According to RPBE, Th substituting for Ir at the Σ9 (221)[1-10] symmetric tilt grain boundary in fcc Ir (one Th atom per 0.45 nm² of boundary, pulled along its normal at 0 K with the lateral lattice held, 76-site bicrystal 5.4 Å across at its narrowest with boundaries 13 Å apart) (remark: not checked against measurements) has a last normal stress before it first gives way of 14.4 GPa.
At the optB88-vdW//rev-vdW-DF2 level, SiHCl3* → SiHCl2* + Cl*, Ni/Si-terminated NiSi(111), 0.6 iPr-dad nm⁻² precoverage (1.54 nm² cell, iPr-dad: 1,4-diisopropyl-1,4-diazabutadiene) (remark: the same calculation in rev-vdW-DF2 missed its lab check on clean surfaces' barriers; the path may rise further; only an estimate, as no saddle converged) shows an activation barrier from the adsorbed reactant of 0.37 eV and a reverse activation barrier from the separately adsorbed products of 1.86 eV.
According to r²SCAN on r²SCAN+rVV10 geometries, a Zn atom (in C2H5Zn; bonded to C, and to 2 O of the surface) of the adsorbed product of the step O-H* + ZnEt2 → O-ZnEt* + C2H6 on GaAs(110), with one OH on each top Ga and one H on each top As (coverage 0.74 per nm²) (remark: the surface is metastable, as it has a lower form; the product may have lower forms) has a Bader charge of Zn (ground state) of 1.01 e, a Bader charge of Zn (with the core hole, counting its charge) of 1.57 e and an adsorbate's gain of Bader electrons with the core hole (which overstates the charge transfer) of 0.26.
According to harmonic transition-state theory on optB88-vdW//rev-vdW-DF2, the IrCl3* → IrCl2* + Cl* elementary reaction on Si-terminated IrSi ((011) facet, axes b < a < c) with an I precoverage of 8.3 per nm² (1.57 nm² cell) (remark: the same calculation in rev-vdW-DF2 missed its lab check on clean surfaces' barriers; the layer rearranges into a higher form than its reference, and a lower one may exist; it may split as it lands; only an estimate, as no saddle converged; may be too fast, as any rise to the separated fragments isn't counted) has a log10 of the forward rate constant in s⁻¹ (200 °C) of 10.2, a log10 of the forward rate constant in s⁻¹ (300 °C) of 10.6 and a log10 of the forward rate constant in s⁻¹ (400 °C) of 10.9.